DFT results

Task: estimate the PBEsol on HSE06 geometries result for a complex of a substitutional niobium impurity at the hafnium site and a substitutional lutetium impurity at the hafnium site (NbHf–LuHf) in baddeleyite-type hafnium(IV) oxide (charge -1, spin 1/2, about C1 symmetry, nucleus: Hf with 7 O at 2.04 to 2.24 Å, 3.41 Å from the atom with the most spin) (remark: hardly checked against measurements for such a metal; the isotropic part lacks core polarization).
Answer: Hf-177 isotropic HFCC 22.3 MHz and ¹⁷⁷Hf dipolar HFC A<sub>dip</sub> (A∥ = A<sub>iso</sub> + 2A_dip) 0.45 MHz